Computed values

HSE06 hybrid DFT gives Li3Sc4Cr3O6(CO3)6 (P-1) a theoretical band gap of 4.38 eV.
r2SCAN meta-GGA predicts that MnTi3 (Pm-3n, cubic) has a volume of 16.4 Å³ per atom.